{"compound": "bare ruthenium(0001)", "system": "reaction Ru(PhEt)(Et-chd) → Ru(PhEt)* + Et-chd* (Ru(PhEt)(Et-chd) = (1-ethyl-1,4-cyclohexadiene)(ethylbenzene)ruthenium) at a full inhibitor layer of trimethoxy(propyl)silane (bound by Si(nPr)(OMe)3 → SiC6H15O3* + ½ H2; 1.9 per nm²), at a gas pressure of 10 Pa, in a 1.57 nm² simulation cell", "method": "transition-state theory on optB88-vdW//r²SCAN+rVV10", "remark": "not checked against measurements; a by-product's leaving isn't counted; a higher saddle may lie on the way; a spectator ligand has slipped on or left its metal; from a constrained structure, not a true saddle; the inhibitors move aside, over an unknown barrier; the product can fall back, so it assumes a further step that takes 1 s; with estimated vibrations", "log10 of the site-normalised net rate (s⁻¹) at 150 °C, parallel reactions not considered": -25.0, "log10 of the site-normalised net rate (s⁻¹) at 250 °C, parallel reactions not considered": -20.2, "log10 of the site-normalised net rate (s⁻¹) at 350 °C, parallel reactions not considered": -17.0}